Computed values

Formula	Symmetry	Case	Method	Remark	Surface energy [J/m2]
CoAlGe (cobalt aluminum germanide)	P4/nmm, #129	(100) surface plane, film thickness 11.7 Å	r2SCAN	-	1.6
RbK2I3 (rubidium potassium iodide)	Immm, #71	(010) surface plane, film thickness 10.7 Å	LDA	doubtful: it includes the strain energy of another functional's geometry	0.1